Task: estimate the DFT-r2SCAN result for Mn3Mo3B8 in Pmm2 (remark: the magnetic order is undecided).
Answer: maximum magnetic moment on an individual atom 2.48 Bohr magnetons, saturation magnetization 0.00 T, absolute value of the spin polarization at EF 0.00 % and FM stabilisation energy against the most favourable competing order -1 meV per magnetic atom

Q: What does DFT-r2SCAN give for IrNi2Sc3 in P-3m1?
A: The maximum magnetic moment on an individual atom is 0.37 Bohr magnetons, the saturation magnetization is 0.02 T and the absolute value of the spin polarization at EF is 7 %.

Task: estimate the DFT-r2SCAN result for Co3Fe13 in P4/mmm.
Answer: maximum magnetic moment on an individual atom 2.84 Bohr magnetons, saturation magnetization 2.51 T, absolute value of the spin polarization at EF 48 % and FM stabilisation energy against the most favourable competing order 197 meV per magnetic atom

Q: What does r²SCAN+U give for Ni4MgO8 in R-3m?
A: The maximum magnetic moment on an individual atom is 1.71 Bohr magnetons, the saturation magnetization is 0.00 T and the FM stabilisation energy against the most favourable competing order is -4 meV per magnetic atom.

Q: What does DFT-r2SCAN give for CrS in P6_3/mmc?
A: The maximum magnetic moment on an individual atom is 3.34 Bohr magnetons, the saturation magnetization is 0.00 T, the absolute value of the spin polarization at EF is 0.00 % and the FM stabilisation energy against the most favourable competing order is -84.7 meV per magnetic atom.
As measured, CrS (C2/c) has an ordered moment of 3.4 μB (for Cr, 77 K).

Task: estimate the r²SCAN+U result for CoZnF6 in R-3.
Answer: maximum magnetic moment on an individual atom 0.93 Bohr magnetons, saturation magnetization 0.00 T and FM stabilisation energy against the most favourable competing order -1 meV per magnetic atom

Task: estimate the DFT-r2SCAN result for Nd2Fe15Al2 in R-3m (remark: 4f moments left out).
Answer: maximum magnetic moment on an individual atom 2.81 Bohr magnetons, saturation magnetization 1.58 T, absolute value of the spin polarization at EF 59 % and FM stabilisation energy against the most favourable competing order 99 meV per magnetic atom

Task: estimate the DFT-r2SCAN result for Co3Ti2Sc in P4/mmm.
Answer: maximum magnetic moment on an individual atom 1.34 Bohr magnetons, saturation magnetization 0.28 T, absolute value of the spin polarization at EF 72 % and FM stabilisation energy against the most favourable competing order 44 meV per magnetic atom

Task: estimate the DFT-r2SCAN result for Hf6Co8Be15 in R3m.
Answer: maximum magnetic moment on an individual atom 1.87 Bohr magnetons, saturation magnetization 0.00 T, absolute value of the spin polarization at EF 0.00 % and FM stabilisation energy against the most favourable competing order -8 meV per magnetic atom

Q: What does DFT-r2SCAN give for Sn2MnHo in P2_1/m (remark: 4f moments left out)?
A: The maximum magnetic moment on an individual atom is 3.62 Bohr magnetons, the saturation magnetization is 0.00 T, the absolute value of the spin polarization at EF is 0.00 % and the FM stabilisation energy against the most favourable competing order is -38 meV per magnetic atom.

Q: What does DFT-r2SCAN give for PbVF6 in P-1 (remark: the magnetic order is undecided)?
A: The maximum magnetic moment on an individual atom is 0.78 Bohr magnetons, the saturation magnetization is 0.10 T and the FM stabilisation energy against the most favourable competing order is 0.0 meV per magnetic atom.

Q: What does DFT-r2SCAN give for Ga3Ni4Mn in R-3m?
A: The maximum magnetic moment on an individual atom is 3.70 Bohr magnetons, the saturation magnetization is 0.56 T, the absolute value of the spin polarization at EF is 25 % and the FM stabilisation energy against the most favourable competing order is 12 meV per magnetic atom.